First-principles data

Al2CS in I-42d was studied in GGA-PBEsol, where its static relative permittivity equals 11. Within GGA-PBEsol, LaLuNb₂O₈ in Cm is found to have a static relative permittivity of 55. InAlSe3 in Cc was studied in GGA-PBEsol (remark: doubtful), where its static relative permittivity equals 11. brookite TiO2 in Pbca (-0.8% uniaxial strain along [001]) was studied in r2SCAN meta-GGA, where its static relative permittivity equals 61. In experiments on unstrained TiO2 (brookite, Pbca), the static permittivity is 78 (mean over directions). BeCd₃S₃Se in P3m1 (at 1 GPa) was studied in r2SCAN meta-GGA, where its static relative permittivity equals 10. Within GGA-PBEsol, KBeSb in P-6m2 (remark: doubtful) is found to have a static relative permittivity of 10. Ga₂CS in I4̄2d was studied in GGA-PBEsol, where its static relative permittivity equals 13. Within GGA-PBEsol, InAlO₃ in R3̄ is found to have a static relative permittivity of 12.